Computed values

| Crystal | Space group | System | Functional | Remark | Isotropic component of the aluminum-27 hyperfine interaction [MHz] | b(²⁷Al) = (A_∥ − A_iso)/2 [MHz] |
|---|---|---|---|---|---|---|
| alpha-Al2O3 | R-3c | C on O's site next to C on O's site, charge -1, spin 1/2, about C1 symmetry, nucleus: Al with 5 O at 1.81 to 2.12 Å and 1 C at 1.99 Å, 1.99 Å from the atom with the most spin | r2SCAN on HSE06 geometries | the isotropic part lacks core polarization | 13.9 | 3.09 |
| wurtzite AlN | - | (Hf_Al + Zr_Al) complex, charge -1, spin 1/2, about Cs symmetry, nucleus: Al with 4 N at 1.85 to 1.90 Å, 4.12 Å from the atom with the most spin, mean of 2 alike | r2SCAN on HSE06 geometries | the isotropic part lacks core polarization | -5.29 | 1.63 |
| cubic C | Fd-3m | (Al_C + S_C) complex, charge 0, spin 1/2, about Cs symmetry, nucleus: Al with 6 C at 1.74 to 2.33 Å and 1 S at 2.01 Å, part of the defect, 2.01 Å from the atom with the most spin | PBEsol on HSE06 geometries | the isotropic part lacks core polarization | 5.89 | -0.17 |
| HfSiO4 | I41/amd | Al on Si's site next to Y on Hf's site, charge -1, spin 1/2, about Cs symmetry, nucleus: Al with 4 O at 1.70 to 1.79 Å, part of the defect, 1.79 Å from the atom with the most spin | PBEsol on HSE06 geometries | the isotropic part lacks core polarization | -20.6 | 0.91 |
| h-BN | - | (Al_B + Be_B) complex, at the measured lattice, charge +1, spin 1, about C1 symmetry, nucleus: Al with 4 N at 1.77 to 2.01 Å, part of the defect, 1.79 Å from the atom with the most spin | HSE06 | the isotropic part lacks core polarization | -23.5 | 1.94 |
| α-GaN | - | (Al_Ga + Li_Ga) complex, charge 0, spin 1, about C1 symmetry, nucleus: Al with 4 N at 1.84 to 1.92 Å, part of the defect, 3.86 Å from the atom with the most spin | DD-PBE0 on HSE06 geometries | the isotropic part lacks core polarization | -1.68 | 0.22 |